a free-standing (001) film of 6 cation layers cut from polar orthorhombic (Pca21) HfO2 (polar axis c, 1×2 cell, with 2 × (OH⁻ added on the positive face and H⁺ added on the negative face), doped with 1 Nb for Hf and 1 N for O per 52 Å² cell, dopants in the outermost cation layer at the polarization's negative face) was studied in LDA on r2SCAN+rVV10 geometries (remark: not checked against measurements; sensitive to the arrangement of H), where its doping-induced shift of the vacuum level at the positive polar face relative to that at the negative polar face equals -1.27 eV. Within r2SCAN+rVV10, a substrate-free HfO₂ film with a thickness of 6 cation layers, cut parallel to the (001) plane of the polar Pca21 crystal (polar axis c, 1×2 cell, with 2 × (OH⁻ added on the positive face and H⁺ added on the negative face), doped with 1 Ce for Hf per 52 Å² cell, dopants in the middle layers) (remark: not checked against measurements; includes a lasting rearrangement of the host; sensitive to the arrangement of H; its sign can depend on which middle layer the dopants took) is found to have a doping-induced shift of the vacuum level at the positive polar face relative to that at the negative polar face of 0.20 eV.